DFT results

[DD-PBE0] SbN2F5 (space group Immm): calculated minimum direct band gap = 10.52 eV
[RS-DDH] ordered CdSe0.5Te0.5 (space group P3m1): calculated minimum direct band gap = 1.088 eV
[DFT (PBEsol)] ScSbSe3, isolated sheet: calculated minimum direct band gap = 1.385 eV
[HISS+SOC] Rb2TiWN4 (space group I-4), +2% biaxial strain in the (001) plane: calculated minimum direct band gap = 3.248 eV, mh* (harmonic average over directions) = 0.682 m0, E(ε) − E(0) = 4.395 meV/atom, average in-plane stress (tensile positive) = 1.858 GPa